First-principles data

We ran DFT-LDA on a 2D form of AsPS3 [P21/c] (4-layer slab) and found that its conduction band minimum below the vacuum level is 3.93 eV.